Crystal & System & Functional & Density of states within about 0.2 eV of the Fermi level [states/eV per atom] & Mean Fermi velocity [10⁵ m/s] & Drude plasma energy (mean over directions) [eV] & Resistivity times mean free path, ρλ (mean over directions) [10⁻¹⁶ Ω m²] \\
\hline
NaCl-type scandium monosulfide & at 4 GPa & r2SCAN & 0.489 & 7.806 & 6.887 & 8.517 \\